Formula, Space group, System, Theory, Remark, Result
CuF2, -, nanosheet, rSCAN, -, hole effective mass (harmonic mean over directions) 3.037 m0; largest single-site spin moment (m_max) 0.766 μB
Ca4SeTe3, P-4m2, -, MS2, -, hole effective mass (harmonic mean over directions) 1.541 m0
PtS4Zr, P3m1, -, DFT (LDA), doubtful: the gap is so narrow that the bands may be inverted, hole effective mass (harmonic mean over directions) 0.771 m0
Ge3Si7, Cm, -, GFN1-xTB (tight binding), -, hole effective mass (harmonic mean over directions) 0.231 m0
AlBa2O6Ta, P4/mmm, -, DFT-PBE, doubtful, hole effective mass (harmonic mean over directions) 1.344 m0
CCl2P2Sr2, C2/m, "(001)-plane biaxial strain: -3%, cell clamped out of plane", GLLB-SC, -, hole effective mass (harmonic mean over directions) 0.891 m0
GeSnO2, P4mm, -, vdW-DF2, -, hole effective mass (harmonic mean over directions) 1.788 m0
Cd2Cl7K3, I4/mmm, -2.25% (100) biaxial strain, DFT-r2SCAN, doubtful, hole effective mass (harmonic mean over directions) 1.732 m0
C5Ge3Pb2, C2, -, DFT-PBEsol, -, hole effective mass (harmonic mean over directions) 0.275 m0
B2Ga2N3P, Pmm2, at a pressure of 2 GPa, DFT (LDA), doubtful, hole effective mass (harmonic mean over directions) 1.159 m0
GeO4Si, Cmmm, uniaxial strain ε = +2% along [100], GLLB-SC, -, hole effective mass (harmonic mean over directions) 1.663 m0
GaIn3Se3Te, Pm, "(001)-plane biaxial strain: -2.25%, cell clamped out of plane", PBE+D3(BJ), -, hole effective mass (harmonic mean over directions) 0.152 m0; ΔE vs. the undeformed cell 8.449 meV/atom; direction-averaged in-plane stress σ_ip (positive for tension) -2.101 GPa